DFT results

With DFT-LDA, we obtain for Ba3OS2 (P-3m1) an elastic constant C13 of 43.07 GPa, an elastic constant C33 of 86.28 GPa, an elastic constant C44 of 38.96 GPa, a Poisson's ratio (Hill average) of 0.307, a longitudinal speed of sound in a polycrystal of 4.249 km/s and a transverse speed of sound in a polycrystal of 2.244 km/s.
With DFT (PBEsol), we obtain for W3Ge (P4/mmm) (on the lattice of V3Ge) a resistivity times mean free path, ρλ (in the basal plane) of 6.268 10⁻¹⁶ Ω m² and a resistivity times mean free path, ρλ (along c) of 5.801 10⁻¹⁶ Ω m².
Calculations on CuRu2Ti3 (P4/mmm) with DFT (PBEsol) yield a lowest optical phonon at the zone centre (negative if imaginary) of 104.1 cm⁻¹.
With DFT (PBEsol), we obtain for Y2Pt2Ag (Immm) a phonon-limited resistivity at 300 K of 27.5 μΩ cm.
Calculations on GeC (R-3m) (+1.5% biaxial strain in the (10-10) plane) with DFT (PBEsol) yield an energy relative to the unstrained cell of 6.658 meV/atom and a mean in-plane stress, positive in tension of 5.852 GPa.
Calculations on GaB3N2P2 (Imm2) with vdW-DF-cx (remark: doubtful: it includes the strain energy of another functional's geometry) yield a formation energy of -0.15 eV/atom.
With r2SCANh, we obtain for TiIn2ZnO6 (R3) (-4.5% uniaxial strain along [0001]) a computed band gap of 3.71 eV.
Calculations on NbZrSiC (P63mc) with DFT (PBEsol) yield a bulk modulus of 189 GPa.
With vdW-DF-C09, we obtain for In2TeSe (Cm) an energy of mixing from InSe and InTe in the R3m structure of 8.191 meV/atom.
Calculations on NiScLiSi (F-43m) with BLYP (remark: doubtful: the differences between the cells may be largely numerical noise or rounding; without LO-TO splitting) yield a highest zone-center phonon frequency of 412 cm-1.
With DFT (PBEsol), we obtain for Rh5Mo (P-62m) a density of states within about 0.2 eV of the Fermi level of 1.115 states/eV per atom, a shear modulus (Hill average) of 138.1 GPa, a Young's modulus (Hill average) of 359.4 GPa, an elastic constant C11 of 505.9 GPa, an elastic constant C12 of 199.9 GPa and an elastic constant C13 of 186.3 GPa.
Calculations on Zn3BeSeTe2S (Pmm2) with r2SCAN+D3(BJ) yield a static dielectric constant of 9.5.